First-principles data

HSE06 predicts that tetragonal Be₂Si₅N₈ (#111) has a calculated energy gap of 4.36 eV.